formula, system, functional, remark, "binding energy (positive if bound) relative to interstitial F 5.7 Å into the amorphous HfO2, Fermi level at the VBM of amorphous In3GaZn2O8 [eV]"
V_O–F complex near the a-HfO2/a-In3GaZn2O8 interface, 5.1 Å into the amorphous HfO2 from interface 1, HSE06, one site in one model; the defect moves or rebonds away from this site; a lower structure may be missing; not checked against measurements, 1.19